DFT results

compound & space group & system & functional & remark & result \\
\hline
gas-phase reaction BH2(OMe) → BH3 + HCHO & - & - & CCSD(T)//PBE0-D3(BJ) & not checked against measurements & reaction enthalpy ΔH$_{r}$ at T = 298 K 236.9 kJ mol⁻¹ \\
IrBi2 & P21/c & r2SCAN structure, axes b < a < c & HSE06 + Boltzmann transport with a constant relaxation time & the same calculation in r2SCAN missed its lab check on Hall coefficients for a constant mean free path; without dispersion, so weakly bound layers or chains may lie too far apart; its Fermi surface is small, so slight doping could change this greatly; so anisotropic that a polycrystal's value can lie far from the mean & low-field ordinary Hall constant at 295 K, averaged over field directions (positive if hole-like) 58.9 ×10⁻¹⁰ m³/C \\
bare (111)-oriented Cu & - & band of the wag of CH2 bonded to C and S (mixed with the rock of CH3 bonded to C; one mode per cell) at the reacting site after the step EtSH → SEt* + H* (EtSH dissociates at a bond to H), 0.9 nm² cell & r²SCAN+rVV10 & the product may have lower forms & assigned motion's contribution to the vibrational band 75 % \\
substitutional Gd on the Hf site with a paired O vacancy at the 180° domain boundary on the (010) plane in polar Pca2₁ HfO$_{2}$ & - & with the tetragonal pattern reversed and the polar layers in register, which is locally Pbca, charge +1, defect at (0, 0, 0) and (0.25, -0.25, -0.25) of the non-polar parent's cell, 3-fold O site, one defect per 53 Å² of wall, wall moving with oxygen crossing the cation plane & PBEsol on r²SCAN+rVV10 geometries & not checked against measurements & domain-wall motion barrier without the defect, for the same wall area 0.806 eV \\
Ho-doped tetragonal (P42/nmc) Hf$_{0.5}$Zr$_{0.5}$O$_{2}$ with Ho on 6.25% of cation sites and compensating vacancies on 1.56% of O sites & - & stress-free, one quasi-random Hf15Zr15Ho2O63 cell & r²SCAN+rVV10 & - & effective coordination of Ho atoms 7.7; mean interatomic distance from Ho to its bonded neighbors 2.315 Å; effective coordination of Hf atoms 6.6; mean interatomic distance from Hf to its bonded neighbors 2.138 Å; effective coordination of Zr atoms 6.9; mean interatomic distance from Zr to its bonded neighbors 2.162 Å \\
BaZn$_{2}$ & C2/c & r2SCAN structure, axes c < b < a & PBEsol + Boltzmann transport with a constant mean free path & the same calculation in r2SCAN missed its lab check; in the main functional it relaxed into a higher symmetry; the mean Hall coefficient's sign depends on the scattering that is assumed & low-field ordinary Hall constant at 295 K, averaged over field directions (positive if hole-like) -1.79 ×10⁻¹⁰ m³/C \\
low-density amorphous InGaZnO$_{4}$ (5.24 g/cm³) & - & O atom (bonded to 1 Ga and 3 Zn; 3.41 Å from the defect) at an O vacancy (charge 0; the missing O was bonded to 2 Ga and 1 Zn; nearest metals Ga at 1.4 Å, Ga at 1.6 Å, Zn at 2.2 Å, Ga at 3.3 Å and In at 3.3 Å) & r²SCAN & not checked against measurements; a learned potential made the glass; with the core hole its sign may differ & initial-state O 1s core-level shift (CLS) from the mean O binding energy in the defect-free film 0.35 eV; O 1s BE shift (initial state only, same atom, defective minus pristine) 0.11 eV \\
clean TiN(100) surface & - & full inhibitor layer of butylphosphonic acid (bound by BuPO3H2 → PC4H10O3* + ½ H2), 1.78 nm² cell, 5.6 molecules per nm² & optB88-vdW//r²SCAN+rVV10 & r2SCAN+rVV10 missed its lab check on layers' densities and losses; its electronic state is in doubt & mean ΔE$_{r}$ per molecule -3.48 eV; ΔE$_{r}$ of re-attaching the weakest-held molecule -3.52 eV \\